First-principles data

formula & system & theory & remark & quadrupole coupling C_Q of ¹⁷O [MHz] \\
\hline
amorphous InGaZnO4 generated with a cooling rate of 3 K/ps & O atom (bonded to 1 Ga and 2 Zn; to 1 In, 1 Ga and 2 Zn without the defect; 2.79 Å from the defect) at interstitial H (charge -1; as H on metal; nearest metals Ga at 1.6 Å, Zn at 2.0 Å, Ga at 2.7 Å, Ga at 2.8 Å and Zn at 3.0 Å) & HSE06 on r2SCAN geometries & such values missed their lab check; a learned potential made the glass; usually not the lowest form at this charge & 3.67 \\